Calculated properties

When Si3H8 on Si-terminated C54 TiSi2(111) with a preadsorbed chlorine density of 10.3 × 10¹⁴ atoms/cm² (slab area 1.36 × 10⁻¹⁴ cm² per cell) is calculated with rev-vdW-DF2 (remark: the surface itself rearranges; the layer rearranges into a lower form than its reference; an adsorbed state may be short-lived; it may split as it lands; the layer has a lower arrangement that the search missed; may include a further rebuilding of the surface), the longest Si-H bond length in the adsorbate is 1.50 Å and the intramolecular Si–Si bond length of the adsorbed species is 2.35 Å.